Calculations on PuCoC2 (Amm2) with r2SCAN meta-GGA yield a bulk modulus B$_0$ of 167 GPa.
Calculations on RbFe$_2$Se$_3$ (Cmcm, No. 63) with r2SCAN+rVV10 yield a bulk modulus B$_0$ of 23 GPa.
Calculations on Ag8Au3 (C2/m) with r2SCAN meta-GGA yield a bulk modulus B$_0$ of 116 GPa.
Calculations on YAuGa2 (Cmcm) with r2SCAN meta-GGA yield a bulk modulus B$_0$ of 100 GPa.